Calculated properties

Crystal; System; Method; Remark; Segregation energy at the preferred site with respect to the substitutional position in bulk Mo (negative = exothermic) [eV]
Ca at the Σ7 (321)[-111] symmetric tilt grain boundary in bcc Mo; one solute atom per 0.93 nm²; RPBE; the same calculation in r2SCAN missed its lab check; -1.71